Q: What does rev-vdW-DF2 on r2SCAN+rVV10 geometries give for one Ne atom in glassy LaAlO$_{3}$ (at one cell's bottleneck, in a ring of 1 Al, 3 La and 4 O atoms, centred 1.68 Å from the nearest atom of the undisturbed glass, closest contact Ne to O 2.40 Å) (remark: not checked against measurements; a learned potential made the glass; bonds of the glass change)?
A: The permeation activation energy E$_{P}$ (maximum along the most favorable pathway through the glass, measured from the free gas) is 1.68 eV.

Q: What does r2SCAN on r2SCAN+rVV10 geometries give for one Ne atom in glassy Ga$_{2}$O$_{3}$ (at one cell's bottleneck, in a ring of 4 Ga and 4 O atoms, centred 2.03 Å from the nearest atom of the undisturbed glass, closest contact Ne to O 2.20 Å) (remark: not checked against measurements; a learned potential made the glass)?
A: The permeation activation energy E$_{P}$ (maximum along the most favorable pathway through the glass, measured from the free gas) is 2.37 eV and the diffusion barrier (highest point on the lowest-barrier path through the glass, relative to the lowest-energy site) is 1.94 eV.

Q: What does PBE0-D3(BJ) on r2SCAN+rVV10 geometries give for one Kr atom in glassy HfAl$_{2}$O$_{5}$ (remark: not checked against measurements; a learned potential made the glass; in some cells one of the path's saddles is unconfirmed, so the barrier may be too low, or a lower path may be missing)?
A: The median permeation barrier over 5 cells (highest point on the lowest-barrier path through the glass, relative to the free gas) is 6.44 eV.

Q: What does r2SCAN on r2SCAN+rVV10 geometries give for one Kr atom in glassy Al$_{2}$SiO$_{5}$ (at one cell's bottleneck, in a ring of 4 Al, 2 Si and 6 O atoms, centred 1.93 Å from the nearest atom of the undisturbed glass, closest contact Kr to O 2.62 Å) (remark: not checked against measurements; a learned potential made the glass; bonds of the glass change; one of the path's saddles is unconfirmed, so the barrier may be too low)?
A: The permeation activation energy E$_{P}$ (maximum along the most favorable pathway through the glass, measured from the free gas) is 3.49 eV and the diffusion barrier (highest point on the lowest-barrier path through the glass, relative to the lowest-energy site) is 2.63 eV.

Q: What does PBE0-D3(BJ) on r2SCAN+rVV10 geometries give for one NO molecule in amorphous SiBCN with 8% H (modelled as Si28B24N54C8H10) (at one cell's bottleneck, in a ring of 2 Si, 5 B, 2 C and 5 N atoms, centred 1.23 Å from the nearest atom of the undisturbed glass, closest contact O to H 1.81 Å) (remark: not checked against measurements; the glass is a bond-switching model; the search can miss sites where the gas takes an electron or reacts; for the intact gas, which may also react with the glass)?
A: The permeation activation energy E$_{P}$ (maximum along the most favorable pathway through the glass, measured from the free gas) is 1.52 eV and the diffusion barrier (highest point on the lowest-barrier path through the glass, relative to the lowest-energy site) is 1.84 eV.

Q: What does r2SCAN on r2SCAN+rVV10 geometries give for one Ar atom in amorphous GeSe (at one cell's bottleneck, centred 2.47 Å from the nearest atom of the undisturbed glass, closest contact Ar to Se 3.08 Å) (remark: not checked against measurements; a learned potential made the glass; bonds of the glass change; what the saddle joins is unconfirmed; the barrier is only a lower bound for its path; a lower path may be missing)?
A: The permeation activation energy E$_{P}$ (maximum along the most favorable pathway through the glass, measured from the free gas) is 2.06 eV and the diffusion barrier (highest point on the lowest-barrier path through the glass, relative to the lowest-energy site) is 1.53 eV.

Task: estimate the rev-vdW-DF2 on r2SCAN+rVV10 geometries result for one He atom in amorphous SiOCN with 11% H (modelled as Si40O40N18C10H14) (at one cell's bottleneck, in a ring of 8 Si, 2 C, 1 N and 5 O atoms, centred 2.14 Å from the nearest atom of the undisturbed glass, closest contact He to H 2.19 Å) (remark: not checked against measurements; the glass is a bond-switching model).
Answer: permeation activation energy E$_{P}$ (maximum along the most favorable pathway through the glass, measured from the free gas) 0.33 eV and diffusion barrier (highest point on the lowest-barrier path through the glass, relative to the lowest-energy site) 0.39 eV

Task: estimate the r2SCAN+rVV10 result for one H2 molecule in glassy As$_{2}$Se$_{3}$ (in the limiting constriction of one cell, whose centre lies 1.52 Å from the nearest atom of the undistorted network, shortest contact 2.63 Å for H···Se) (remark: not checked against measurements; a learned potential made the glass).
Answer: permeation activation energy E$_{P}$ (maximum along the most favorable pathway through the glass, measured from the free gas) 0.29 eV, diffusion barrier (highest point on the lowest-barrier path through the glass, relative to the lowest-energy site) 0.38 eV and permeation-barrier zero-point correction ΔE$_{ZPE}$ 0.07 eV

Q: What does r2SCAN on r2SCAN+rVV10 geometries give for one Ar atom in glassy Y$_{2}$Si$_{2}$O$_{7}$ (at one cell's bottleneck, in a ring of 3 Y, 3 Si and 6 O atoms, centred 1.81 Å from the nearest atom of the undisturbed glass, closest contact Ar to O 2.54 Å) (remark: not checked against measurements; a learned potential made the glass; bonds of the glass change)?
A: The permeation activation energy E$_{P}$ (maximum along the most favorable pathway through the glass, measured from the free gas) is 4.32 eV and the diffusion barrier (highest point on the lowest-barrier path through the glass, relative to the lowest-energy site) is 3.74 eV.

Q: What does PBE0-D3(BJ) on r2SCAN+rVV10 geometries give for one H2 molecule in amorphous La2Si2O7 (at one cell's bottleneck, in a ring of 2 La, 3 Si and 5 O atoms, centred 0.85 Å from the nearest atom of the undisturbed glass, closest contact H to O 2.03 Å) (remark: not checked against measurements; a learned potential made the glass; bonds of the glass change)?
A: The permeation activation energy E$_{P}$ (maximum along the most favorable pathway through the glass, measured from the free gas) is 0.86 eV and the diffusion barrier (highest point on the lowest-barrier path through the glass, relative to the lowest-energy site) is 1.02 eV.

Task: estimate the r2SCAN on r2SCAN+rVV10 geometries result for one Ne atom in glassy ZrSiO$_{4}$ (remark: not checked against measurements; a learned potential made the glass).
Answer: median permeation barrier over 5 cells (highest point on the lowest-barrier path through the glass, relative to the free gas) 1.31 eV and median diffusion barrier over 5 cells (highest point on the lowest-barrier path through the glass, relative to the lowest-energy site) 1.27 eV

Q: What does r2SCAN+rVV10 give for one H2O molecule in glassy Si$_{4}$O$_{5}$N$_{2}$ (at one cell's bottleneck, in a ring of 7 Si, 3 N and 4 O atoms, centred 2.07 Å from the nearest atom of the undisturbed glass, closest contact H to O 1.73 Å) (remark: not checked against measurements; a learned potential made the glass; for the intact gas, which may also react with the glass; a lower path may be missing)?
A: The permeation activation energy E$_{P}$ (maximum along the most favorable pathway through the glass, measured from the free gas) is 0.93 eV, the diffusion barrier (highest point on the lowest-barrier path through the glass, relative to the lowest-energy site) is 1.63 eV and the permeation-barrier zero-point correction ΔE$_{ZPE}$ is 0.13 eV.

Q: What does r2SCAN+rVV10 give for one CO molecule in glassy TiSi$_{2}$O$_{6}$ (at one cell's bottleneck, in a ring of 1 Ti, 7 Si and 8 O atoms, centred 1.7 Å from the nearest atom of the undisturbed glass, closest contact O to O 2.58 Å) (remark: not checked against measurements; a learned potential made the glass)?
A: The permeation activation energy E$_{P}$ (maximum along the most favorable pathway through the glass, measured from the free gas) is 0.84 eV, the diffusion barrier (highest point on the lowest-barrier path through the glass, relative to the lowest-energy site) is 1.40 eV and the permeation-barrier zero-point correction ΔE$_{ZPE}$ is 0.06 eV.

Q: What does r2SCAN+rVV10 give for one triplet O2 molecule in amorphous Nb2O5 (at one cell's bottleneck, in a ring of 6 Nb and 6 O atoms, centred 2.33 Å from the nearest atom of the undisturbed glass, closest contact O to O 2.57 Å) (remark: not checked against measurements; a learned potential made the glass; bonds of the glass change; the search can miss sites where the gas takes an electron or reacts)?
A: The permeation activation energy E$_{P}$ (maximum along the most favorable pathway through the glass, measured from the free gas) is 0.38 eV, the diffusion barrier (highest point on the lowest-barrier path through the glass, relative to the lowest-energy site) is 0.78 eV and the permeation-barrier zero-point correction ΔE$_{ZPE}$ is 0.04 eV.

Task: estimate the PBE0-D3(BJ) on r2SCAN+rVV10 geometries result for one CO2 molecule in B-doped silica glass with B/Si = 4/15 (simulated as Si$_{30}$B$_{8}$O$_{72}$) (at one cell's bottleneck, in a ring of 6 Si, 1 B and 7 O atoms, centred 1.88 Å from the nearest atom of the undisturbed glass, closest contact C to O 2.43 Å) (remark: not checked against measurements; the glass is a bond-switching model).
Answer: permeation activation energy E$_{P}$ (maximum along the most favorable pathway through the glass, measured from the free gas) 1.18 eV and diffusion barrier (highest point on the lowest-barrier path through the glass, relative to the lowest-energy site) 1.57 eV

Q: What does PBE0-D3(BJ) on r2SCAN+rVV10 geometries give for one N2 molecule in silicon-rich hydrogenated amorphous silicon nitride (SiN:H) with 13% H (modelled as Si52N56H16) (remark: not checked against measurements; the glass is a bond-switching model; for the intact gas, which may also react with the glass; may be too low, as a cell with no path isn't counted; in some cells the gas reacts beyond the saddle, or the gas is partly an ion, which semilocal DFT favours)?
A: The median permeation barrier over 3 cells (highest point on the lowest-barrier path through the glass, relative to the free gas) is 4.31 eV and the median diffusion barrier over 3 cells (highest point on the lowest-barrier path through the glass, relative to the lowest-energy site) is 4.47 eV.

Q: What does r2SCAN+rVV10 give for one Ar atom in amorphous GeO2 (at one cell's bottleneck, in a ring of 8 Ge and 8 O atoms, centred 2.09 Å from the nearest atom of the undisturbed glass, closest contact Ar to O 2.60 Å) (remark: not checked against measurements; a learned potential made the glass)?
A: The permeation activation energy E$_{P}$ (maximum along the most favorable pathway through the glass, measured from the free gas) is 0.94 eV, the diffusion barrier (highest point on the lowest-barrier path through the glass, relative to the lowest-energy site) is 1.20 eV and the permeation-barrier zero-point correction ΔE$_{ZPE}$ is 0.02 eV.

Q: What does rev-vdW-DF2 on r2SCAN+rVV10 geometries give for one HF molecule in glassy GeSe$_{2}$ (in the limiting constriction of one cell, whose centre lies 2.47 Å from the nearest atom of the undistorted network, shortest contact 2.36 Å for H···Se) (remark: not checked against measurements; a learned potential made the glass; what the saddle joins is unconfirmed; the top is approximate, as no saddle converged)?
A: The permeation activation energy E$_{P}$ (maximum along the most favorable pathway through the glass, measured from the free gas) is 0.05 eV and the diffusion barrier (highest point on the lowest-barrier path through the glass, relative to the lowest-energy site) is 0.53 eV.

Q: What does r2SCAN+rVV10 give for one HCl molecule in normal-density amorphous SiO$_{2}$ generated by bond switching (at one cell's bottleneck, in a ring of 7 Si and 7 O atoms, centred 2.13 Å from the nearest atom of the undisturbed glass, closest contact H to O 1.65 Å) (remark: not checked against measurements; the glass is a bond-switching model)?
A: The permeation activation energy E$_{P}$ (maximum along the most favorable pathway through the glass, measured from the free gas) is 1.39 eV, the diffusion barrier (highest point on the lowest-barrier path through the glass, relative to the lowest-energy site) is 1.84 eV and the permeation-barrier zero-point correction ΔE$_{ZPE}$ is 0.08 eV.

Task: estimate the r2SCAN on r2SCAN+rVV10 geometries result for one triplet O2 molecule in amorphous SiOₓ with x = 1.5 (modelled as Si44O66) (at one cell's bottleneck, in a ring of 7 Si and 5 O atoms, centred 1.99 Å from the nearest atom of the undisturbed glass, closest contact O to O 2.43 Å) (remark: not checked against measurements; the glass is a bond-switching model; the search can miss sites where the gas takes an electron or reacts).
Answer: permeation activation energy E$_{P}$ (maximum along the most favorable pathway through the glass, measured from the free gas) 1.19 eV and diffusion barrier (highest point on the lowest-barrier path through the glass, relative to the lowest-energy site) 1.29 eV

Task: estimate the PBE0-D3(BJ) on r2SCAN+rVV10 geometries result for one Kr atom in glassy MgSiO$_{3}$ (at one cell's bottleneck, in a ring of 3 Mg, 6 Si and 9 O atoms, centred 1.11 Å from the nearest atom of the undisturbed glass, closest contact Kr to O 2.61 Å) (remark: not checked against measurements; a learned potential made the glass; bonds of the glass change; a lower path may be missing).
Answer: permeation activation energy E$_{P}$ (maximum along the most favorable pathway through the glass, measured from the free gas) 4.24 eV and diffusion barrier (highest point on the lowest-barrier path through the glass, relative to the lowest-energy site) 3.16 eV

Q: What does PBE0-D3(BJ) on r2SCAN+rVV10 geometries give for one N2 molecule in glassy Zr$_{2}$Al$_{2}$O$_{7}$ (at one cell's bottleneck, in a ring of 3 Al, 2 Zr and 5 O atoms, centred 1.45 Å from the nearest atom of the undisturbed glass, closest contact N to O 2.20 Å) (remark: not checked against measurements; a learned potential made the glass; bonds of the glass change; for the intact gas, which may also react with the glass; a lower path may be missing)?
A: The permeation activation energy E$_{P}$ (maximum along the most favorable pathway through the glass, measured from the free gas) is 5.16 eV and the diffusion barrier (highest point on the lowest-barrier path through the glass, relative to the lowest-energy site) is 4.13 eV.

Q: What does rev-vdW-DF2 on r2SCAN+rVV10 geometries give for one Kr atom in a-Si:H supercell of composition H$_{12}$Si$_{108}$ (hydrogen atomic fraction 10%) (at one cell's bottleneck, in a ring of 11 Si atoms, centred 1.74 Å from the nearest atom of the undisturbed glass, closest contact Kr to H 2.46 Å) (remark: not checked against measurements; a learned potential made the glass; bonds of the glass change)?
A: The permeation activation energy E$_{P}$ (maximum along the most favorable pathway through the glass, measured from the free gas) is 4.44 eV and the diffusion barrier (highest point on the lowest-barrier path through the glass, relative to the lowest-energy site) is 4.69 eV.